DFT results

Crystal & Symmetry & System & Method & Remark & Result \\
\hline
ZrRuNiSi2 & I-4m2 & - & revPBE & - & formation energy per atom -0.77 eV per atom \\
lanthanum titanium silicide LaTi3Si4 & Pm & -3.6% biaxial strain in the (010) plane & MACE-MPA-0 (machine-learned potential) & - & atomic volume 16.9 Å³ per atom \\
indium phosphide InP & - & +2% biaxial strain in the (001) plane & rev-vdW-DF2 & - & lowest zone-centre optic mode frequency (negative when imaginary) 278.9 1/cm \\
thallium vanadium carbide TlVC2 & R3m & - & AM05 & - & computed min. direct gap 0.727 eV \\
CuSbC2O6 & R-3 & at 4.5 GPa & PBEsol & - & volume change -4.498 % \\
LuPb2NbO6 & P4/mmm & - & PBEsol & doubtful & average electron effective mass 0.46 m₀ \\
Sn3GeS4Se4 & P-3m1 & - & PET-OMAD-S+D3(BJ) (machine-learned potential) & - & atomic volume 21.5 Å³ per atom \\
ordered Ge0.5Si1.5C3 & Cm & +1% biaxial strain in the (001) plane & AM05 & - & computed energy gap 0.00 eV \\
ZnCdCl2Br2 & Cm & +1% biaxial strain in the (100) plane & PBE+D3(BJ) & - & atomic volume 25.5 Å³ per atom \\
laffittite (HgAgAsS3) & - & -1% biaxial strain in the (001) plane & PBE+D3(BJ) & - & average electron effective mass 0.56 m₀ \\
bismuth aluminum oxide Bi3AlO6 & Imm2 & - & PBEsol & - & average electron effective mass 0.75 m₀ \\
PbGe2WO8 & Cmm2 & - & PBEsol & - & formation energy per atom -1.59 eV per atom \\